{"formula": "TiSe2S", "sg": "P2_1/m, no. 11", "case": "carriers: both", "xc": "HSE06 with spin-orbit coupling where it matters, at 300 K", "n-type DOS effective mass md* at the HSE06 level [m_e]": 1.62, "density of states effective mass of holes calculated with the HSE06 hybrid functional [m_e]": 2.08}
{"formula": "Cu2MgSiSe4", "sg": "Pmn2_1, no. 31", "xc": "HSE06", "magnetic moment per atom [μ_B/atom]": 0.00}
{"formula": "MgHfTeO6", "sg": "P4_2nm, no. 102", "xc": "MPB, on r2SCAN with the gap of HSE06", "short-wavelength limit of anomalous group-velocity dispersion in a waveguide [nm]": 571}
{"formula": "langbeinite-type Cs2Mg2W3O12", "xc": "r2SCAN+U", "magnetic moment per atom [μ_B/atom]": 0.00}
{"formula": "AgGaOS", "sg": "P2_1/c, no. 14", "case": "(1 0 0) slab", "xc": "r²SCAN", "E_vac − E_VBM [eV]": 5.15}
{"formula": "vanadium(IV) oxide sulfate (VO(SO4))", "sg": "P4, no. 75", "xc": "r2SCAN+U", "bulk modulus B [GPa]": 55}
{"formula": "Bi2In3O8", "sg": "C2/m, no. 12", "case": "(1 0 0) slab", "xc": "r²SCAN", "surface energy [J m⁻²]": 0.25}
{"formula": "W2Si3O12", "sg": "C2/c, no. 15", "xc": "r²SCAN", "highest Γ-point phonon frequency without LO–TO splitting [cm⁻¹]": 1178, "fraction of the full-spectrum IR intensity in the strongest line between 770 and 1250 cm⁻¹ [%]": 27, "band strength A of the most intense infrared absorption within 770–1250 cm⁻¹ [km/mol per formula unit]": 5659, "integrated infrared intensity per unit volume over the 770–1250 cm⁻¹ region [km/mol per Å³]": 76.50, "ν of the strongest IR band within 770–1250 cm⁻¹ [cm⁻¹]": 935}
{"formula": "AuSbTe", "sg": "C2/c, no. 15", "case": "temperature: 600, bands: hse06, doping: 19", "xc": "Boltzmann transport at a constant relaxation time (r2SCAN's bands fitted to HSE06's, with spin-orbit coupling)", "S (ne = 10¹⁹ cm⁻³, T = 600 K, constant τ) [uV/K]": -346, "conductivity mass of electrons (n = 10¹⁹ cm⁻³, T = 600 K) [m_e]": 0.29, "electron Fermi-surface complexity factor (carrier density 10¹⁹ cm⁻³, T = 600 K)": 6.1, "doping-optimized n-type power factor at 600 K for a 10 fs scattering time [μW/(cm K²)]": 42.8, "n-type PF_max (best axis, 600 K, τ = 10 fs) [μW/(cm K²)]": 68.4, "n-type PF_best/PF_worst at 600 K and the optimal doping for the best axis": 3.1}
{"formula": "cerium oxyselenide (Ce2O2Se)", "sg": "P-3m1, no. 164", "xc": "PBEsol", "energy to promote an f electron to empty band states (Hubbard-I limit) [eV]": 2.9}
{"formula": "beryllium selenate (BeSeO4)", "sg": "I-4, no. 82", "case": "temperature: 300", "xc": "HSE06", "lattice contribution to the thermal conductivity at 300 K, maximum over all directions (Boltzmann transport, HSE06) [W m-1 K-1]": 16.24, "isotropic average of κl at 300 K in the absence of isotopic disorder (HSE06 Boltzmann transport calculation) [W m-1 K-1]": 14.75, "HSE06-BTE ratio of four-phonon to total scattering for heat-conducting modes at T = 300 K [%]": 28.1, "phonon mean free path at 50% cumulative lattice thermal conductivity at 300 K (BTE, HSE06) [nm]": 28.8, "κph(300 K) along a from HSE06 Boltzmann transport calculations [W m-1 K-1]": 16.24, "phononic thermal conductivity κph parallel to the crystallographic b axis at 300 K from the BTE at the HSE06 level [W m-1 K-1]": 16.24}
{"formula": "Cu5Al9TiS20", "sg": "C2/m", "xc": "r²SCAN", "volumetric mass density [g/cm³]": 3.41, "energy relative to the most stable decomposition products [meV per atom]": 39, "cohesive energy per atom [eV atom⁻¹]": 4.31, "density of states at the Fermi energy [per eV per atom]": 0.49}
{"formula": "Tl5VO5", "sg": "P1, no. 1", "xc": "HSE06", "calculated minimum vertical gap between the valence and conduction bands [eV]": 2.39}
{"formula": "MgNb2N3", "sg": "P6_322, no. 182", "xc": "Meep, on r2SCAN", "extinction ratio of the wire-grid polariser at a wavelength of 248 nm [dB]": 45.9, "transmission of the wire grid at 248 nm [%]": 42}
{"formula": "PdAuAl2", "sg": "Fm-3m, no. 225", "case": "(2 1 1) slab", "xc": "r²SCAN", "remark": "perhaps lowered by a distortion", "surface energy [J m⁻²]": 1.13}
{"formula": "sodium cuprate(III) (NaCuO2)", "sg": "Cmcm, no. 63", "case": "temperature: 300", "xc": "r2SCAN+U", "c-axis lattice thermal conductivity at 300 K from the Boltzmann transport equation with r2SCAN+U [W m-1 K-1]": 16.33}
{"formula": "wurtzite aluminum phosphide", "sg": "P6_3mc, no. 186", "xc": "a fit to the RPA's screening (on r2SCAN's bands)", "range-separation parameter of the model dielectric function [Å⁻¹]": 1.21}
{"formula": "Pt2AlO2", "sg": "P-3m1", "xc": "r²SCAN", "remark": "the magnetic order is undecided", "max. atomic moment [μB]": 0.37, "net magnetization [T]": 0.20, "abs(P(EF)) [%]": 24, "E(lowest non-FM order) − E(FM) [meV per magnetic atom]": 1}
{"formula": "Ca4LaIr", "sg": "I4/m, no. 87", "xc": "PBEsol", "bulk modulus B [GPa]": 24}
{"formula": "PbBiSbTe", "sg": "R3m", "case": "temperature: 300, bands: hse06, doping: 19", "xc": "r2SCAN's bands fitted to HSE06's (with spin-orbit coupling)", "HSE06+SOC band gap of the bands used (negative for band overlap) [eV]": -0.01}
{"formula": "V3MoN4", "sg": "P-4m2", "case": "(201) surface", "xc": "r²SCAN", "surface energy [J m⁻²]": 1.64}
{"formula": "TaZn2", "sg": "Fd-3m, no. 227", "xc": "r2SCAN+rVV10", "unscreened plasma frequency along a [eV]": 4.17, "b-axis plasma frequency [eV]": 4.17, "c-axis plasma frequency [eV]": 4.17, "highest Drude plasma frequency along any direction [eV]": 4.17}
{"formula": "LiHf3S6", "sg": "P-3m1, no. 164", "xc": "r2SCAN+rVV10", "mean atomic volume [A^3/atom]": 20.2}
{"formula": "PtBi6Te2", "sg": "P-3m1", "xc": "r2SCAN+D4", "volumetric mass density [g/cm³]": 9.85, "energy relative to the most stable decomposition products [meV per atom]": 127, "density of states at the Fermi energy [per eV per atom]": 0.301}
{"formula": "ZnAl4P4S", "sg": "R3m, no. 160", "xc": "HSE06", "calculated minimum vertical gap between the valence and conduction bands [eV]": 2.23, "volumetric mass density [g/cm³]": 2.67}
{"formula": "orthorhombic aluminum molybdate", "xc": "r2SCAN, harmonic", "frequency of the lowest-lying optic mode at the Brillouin-zone centre (r²SCAN, imaginary taken as negative) [cm⁻¹]": 15, "ω_max(Γ) (r2SCAN, no LO-TO splitting) [cm⁻¹]": 1042, "DFT (r2SCAN) frequency of the lowest-lying period-doubling lattice mode (imaginary taken as negative) [cm⁻¹]": 17, "frequency of the leading phonon instability in r²SCAN (negative, 0 if no mode is unstable) [cm⁻¹]": 0, "highest frequency in the r²SCAN phonon dispersion [cm⁻¹]": 1044, "r²SCAN mean phonon frequency [cm⁻¹]": 429}
{"formula": "AgAl2SbTe2", "sg": "I-4m2, no. 119", "case": "carriers: holes", "xc": "full matrix elements in PBEsol, on HSE06's bands", "μh from full matrix elements [cm² V⁻¹ s⁻¹]": 430}
{"formula": "TaWC2", "sg": "P4/mmm, no. 123", "xc": "r²SCAN", "magnetic moment per atom [μ_B/atom]": 0.00}
{"formula": "Fe2CoNi", "sg": "Pmmm", "case": "(001) surface", "xc": "r²SCAN", "surface energy [J m⁻²]": 2.47}
{"formula": "MnTiSiO5", "sg": "C2/c", "xc": "HSE06, on the structure from r2SCAN+U", "high-frequency relative permittivity": 4.09}
{"formula": "MgCuSn", "sg": "Pnma, no. 62", "xc": "r²SCAN", "hyperbolic bandwidth [eV]": 0.00, "C* value in CIELAB colour space": 14, "lightness index L*": 69, "CIELAB a*": -3, "b* value": -14, "minimum plasma energy over polarizations [eV]": 5.04}
{"formula": "rock-salt mercury selenide", "xc": "r2SCAN+rVV10", "magnetic moment per atom [μ_B/atom]": 0.00}